Crystal  System  Functional  Remark  Desorption energy of the etch product [eV]
rutile-structured SnO2(110) after surface fluorination to 9.3 F/nm²  reaction SnBr* + 3 F* → Sn vacancy + SnF3Br(g) at a top Sn atom (originally bonded to 5 O and 1 F), in-plane supercell area: 1.29 nm2  rev-vdW-DF2//r²SCAN+rVV10  not checked against measurements; sensitive to the slab's thickness  4.48
β-ZrF4(100) plus one ZrF4 formula unit  reaction Zr(OCH3)2* + 2 F* → ZrF2(OCH3)2(g) at the added Zr atom (originally bonded to 6 F), in-plane supercell area: 1.54 nm2  r²SCAN+rVV10  not checked against measurements  2.71
fluorinated m-HfO2(-111), F areal density 18.3 × 10¹⁴ cm⁻²  reaction Hf(acac)2* + 2 F* → Hf vacancy + HfF2(acac)2(g) at a top Hf atom (originally bonded to 6 F; already out on the surface, 6.3 Å from its lattice site), with surface reconstruction, 1.31 nm² surface cell  HSE06-D3(BJ)//r²SCAN+rVV10  not checked against measurements; the surface has many rebuilt forms, and lower ones may exist; the surface is metastable, as it has a lower form  3.80
CoCl2(10-14) with one added CoCl2 unit  reaction CoBr* + Cl* → CoClBr(g) at the added Co atom (originally bonded to 4 Cl), 1.49 nm² cell  RPBE//r²SCAN+rVV10  not checked against measurements; its electronic state is in doubt  0.33
β-ZrF4(100) plus one ZrF4 formula unit  reaction Zr(HCOO)* + 3 F* → ZrF3(HCOO)(g) at the added Zr atom (originally bonded to 6 F), in-plane supercell area: 1.54 nm2  RPBE//r²SCAN+rVV10  not checked against measurements  -0.17
α-AlF3(11-20)  reaction Al(C2H5)3* → Al vacancy + Al(C2H5)3(g) at a top Al atom (originally bonded to 5 F), 1.39 nm² cell  r²SCAN+rVV10  not checked against measurements; a state may be metastable  2.48
ScF3(100) at its fivefold site  reaction Sc(C2H5)3* → Sc vacancy + Sc(C2H5)3(g) at a top Sc atom (originally bonded to 5 F), 1.62 nm² cell  RPBE//r²SCAN+rVV10  not checked against measurements; includes a rearrangement of the surface; the vacancy's form may be peculiar to r2SCAN+rVV10  2.42
sixfold-coordinated site on GaF3(01-12)  reaction Ga(Me2amd)2* + F* → Ga vacancy + GaF(Me2amd)2(g) (Me2amd = N,N'-dimethylacetamidinate) at a top Ga atom (originally bonded to 6 F), in-plane supercell area: 2.01 nm2  RPBE//r²SCAN+rVV10  not checked against measurements; a state may be metastable  0.49